Formula; Space group; System; Method; Remark; Electron affinity [eV]
InSbSe3; P3m1; sheet, 1 layer; DFT (LDA); doubtful; 4.62
MnZn2N3(1 0 0) surface; Cmc2_1; 9.4 Å film; r²SCAN+rVV10; not the ground state; 4.32
Sc2GeTe4(0 0 1) surface; P-1; 19.2 Å film; DFT-PBEsol; -; 4.68
MgPbSnS3(11-20) surface; P3m1; 7.9 Å film; DFT-PBEsol; -; 3.42
UV2O6(11-20) surface; P-31m; 4.9 Å film; DFT-r2SCAN; doubtful; 4.59
ordered Hf0.5Ti0.5S2(1 0 0) surface; P2_1; 17.4 Å film; DFT-r2SCAN; -; 5.63
LiInS2(1 0 0) surface; Pna2_1; 13.8 Å film; DFT-r2SCAN; -; 4.01
Cd4HgS4Se(0 1 0) surface; Cm; 8.3 Å film; AM05; -; 4.14